crystal & space group & system & experiment & theory & remark & surface energy σ [J/m^2] \\
\hline
rock-salt HfC & Fm-3m & (001) surface, 20.7 Å film & HfC (phase not stated): mean surface energy 2.13 J/m² (1723 K, multiphase equilibrium) & DFT-LDA & doubtful: it includes the strain energy of another functional's geometry & 2.13 \\
Sn₂Ni₃Cu₂ (001) & No. 12 & slab thickness = 9.7 Å & - & DFT (PBE) & - & 1.05 \\
SnPdCu₂ (010) & No. 11 & slab thickness = 6.6 Å & - & MACE-MPA-0 (machine-learned potential) & - & 0.82 \\
Cs₅ClBr₄ (100) & No. 87 & slab thickness = 5.6 Å & - & DFT (PBE) & doubtful: it includes the strain energy of another functional's geometry & 0.14 \\
VMnP₂ (010) & No. 31 & slab thickness = 10.6 Å & - & MACE-MPA-0 (machine-learned potential) & - & 2.10 \\
wurtzite CdO (10-10) & - & slab thickness = 15.7 Å & CdO (Fm-3m): mean surface energy 0.5 J/m² (rough surface enthalpy from heat of dissolution of powder, heat of solution calorimetry) & r2SCAN meta-GGA & - & 0.90 \\
V₄ScN₅ (101) & No. 123 & slab thickness = 8.5 Å & - & DFT (PBE) & doubtful: the cells may differ in a second way, such as a distortion that only some of them made, so their differences needn't come from the stated change & -0.27 \\
Ni₃Te₂ (010) & No. 11 & slab thickness = 3.8 Å & - & DFT (PBE) & - & 0.68 \\
Pb₃Y (111) & No. 221 & slab thickness = 14.1 Å & - & DFT (PBE) & - & 0.40 \\
CrB-type SrSi (001) & - & slab thickness = 12.2 Å & - & r2SCAN+rVV10 & doubtful: it includes the strain energy of another functional's geometry & 0.75 \\
NbTi₄N₅ (001) & No. 71 & slab thickness = 22.6 Å & - & DFT (PBEsol) & - & 2.85 \\
Nb₅Te₄ (001) & No. 87 & slab thickness = 7.3 Å & - & PET-MAD-S 1.6 (machine-learned potential) & - & 1.14 \\
ZnHgCdS₃ (010) & No. 8 & slab thickness = 6.1 Å & - & PBE+D3 & doubtful: it includes the strain energy of another functional's geometry & 0.63 \\
HgCdTe₂ (11-20) & No. 160 & slab thickness = 9.4 Å & - & rSCAN & doubtful: it includes the strain energy of another functional's geometry & 0.20 \\
rock-salt BaO & Fm-3m & (110) surface, 11.7 Å film & - & AM05 & - & 0.78 \\
NiAg2Cu3 & C2/m & (100) surface, 8.0 Å film & - & PET-OMat-S (machine-learned potential) & - & 1.20 \\
AlGa₃Sb₄ (010) & No. 8 & slab thickness = 8.7 Å & - & MACE-MPA-0 (machine-learned potential) & - & 0.45 \\
MoSnSi & P3212 & (0001) surface, 9.3 Å film & - & DFT (PBEsol) & - & 1.44 \\
CuPt-ordered In₂AsSb (11-20) & - & slab thickness = 8.9 Å & - & PET-OMat-S (machine-learned potential) & - & 0.36 \\
AlGaNAs (11-20) & No. 156 & slab thickness = 10.6 Å & - & PET-OMat-S (machine-learned potential) & - & -0.23 \\
Ga₂Te₅ (100) & No. 87 & slab thickness = 11.8 Å & - & DFT (PBE) & - & 0.20 \\
SbAs (11-20) & No. 160 & slab thickness = 4.0 Å & - & AM05 & - & 0.30 \\
alpha-Ga2O3 & R-3c & (0001) surface, 11.2 Å film & - & DFT (PBEsol) & - & 1.11 \\
Ag2CuSn & Pmn21 & (100) surface, 7.1 Å film & - & DFT (PBE) & - & 0.63 \\
Zr₂N (001) & No. 136 & slab thickness = 4.9 Å & - & MACE-MPA-0 (machine-learned potential) & - & 2.10 \\
LiBiO3 & R-3c & (11-20) surface, 5.4 Å film & - & MACE-MPA-0 (machine-learned potential) & - & 0.79 \\
Rh₂S₃ (0001) & No. 167 & slab thickness = 5.3 Å & - & PET-OMAD-S+D3(BJ) (machine-learned potential) & - & 1.70 \\
GaTlPAs (11-20) & No. 156 & slab thickness = 6.1 Å & - & DFT-LDA & doubtful: it includes the strain energy of another functional's geometry & 0.57 \\
AgCd (11-20) & No. 187 & slab thickness = 9.0 Å & - & PBE+D3 & doubtful: it includes the strain energy of another functional's geometry & 1.19 \\
TiZrSr₂O₆ (100) & No. 87 & slab thickness = 11.4 Å & - & DFT (PBE) & - & 0.94 \\
Ni₂GeSi (010) & No. 31 & slab thickness = 5.2 Å & - & PET-OMat-S (machine-learned potential) & - & 1.50 \\
SnCdSrH₂ (11-20) & No. 156 & slab thickness = 14.2 Å & - & DFT-LDA & doubtful: it includes the strain energy of another functional's geometry & 0.71 \\